First-principles data

* YScAlN3 (I4mm), at 3 GPa: DFT-PBE atomic volume 12 Å³/atom